Simulation summary

Crystal	Space group	Theory	Bulk modulus K [GPa]
monoclinic ordered AuIn$_{0.5}$Al$_{0.5}$	P2$_1$/m	r2SCAN	97
Ta14AuS2	R-3	r2SCAN	214